| crystal | method | remark | result |
|---|---|---|---|
| one In atom on free-standing pristine monolayer 1H-WSe2, at 4% biaxial tension | rev-vdW-DF2 on r2SCAN+rVV10 geometries | not checked against measurements | through-plane migration barrier across the sheet from the landing site 3.86 eV |
| one Se atom on free-standing monolayer h-BN with a single B vacancy whose 3 rim atoms are replaced by O | rev-vdW-DF2 on r2SCAN+rVV10 geometries | r2SCAN+rVV10 missed the one such barrier measured; bonds of the sheet break open; the atom probably desorbs more easily than it passes; partly strain, at r2SCAN+rVV10's lattice constant | through-sheet diffusion barrier measured from the landing position 3.31 eV |